We ran PBE on HgZnSSe (space group R3m) and found that its energy of formation is -0.41 eV per atom.
We ran TPSS on β-Ge3N4 (space group P63/m) (remark: doubtful: it includes the strain energy of another functional's geometry) and found that its energy of formation is 0.04 eV per atom. Experimentally, Ge3N4 (phase not stated) has a formation enthalpy of -15.1 kcal/mol (298 K).
We ran PET-MAD-S 1.6+D3(BJ) (machine-learned potential) on TaNbSb2 (space group Imm2) and found that its energy of formation is -0.10 eV per atom.
When GaTaC2 (space group P6_3mc) is calculated with RPBE (remark: doubtful: it includes the strain energy of another functional's geometry), the energy of formation is 0.24 eV per atom.
When Hf3W3Zn4 (space group Amm2) is calculated with PET-OMAD-S (machine-learned potential), the energy of formation is 0.11 eV per atom.
When Hf2N2S (space group P-3m1) is calculated with LDA (remark: doubtful: it includes the strain energy of another functional's geometry), the energy of formation is -2.03 eV per atom.
We ran PET-OMAD-S (machine-learned potential) on PbSnCdTe3 (space group I4mm) and found that its energy of formation is -0.30 eV per atom.
When Mg3BiPAs2 (space group P-6m2) is calculated with r²SCAN, the energy of formation is -0.26 eV per atom.
We ran PET-OMat-S (machine-learned potential) on CsNiFeAs2 (space group I-4m2) and found that its energy of formation is -0.35 eV per atom.
When TiC (space group P3m1) is calculated with vdW-DF-cx (remark: doubtful: it includes the strain energy of another functional's geometry), the energy of formation is 0.16 eV per atom. In experiments on TiC (B1, Fm-3m), the formation enthalpy is -43.9 kcal/mol (298 K).
When Cd8Se2Te3S3 (space group Pm) is calculated with r²SCAN (remark: doubtful: it includes the strain energy of another functional's geometry), the energy of formation is -0.66 eV per atom.
When Ag2CuAl (space group Pmm2) is calculated with PET-MAD-S 1.6 (machine-learned potential), the energy of formation is -0.02 eV per atom.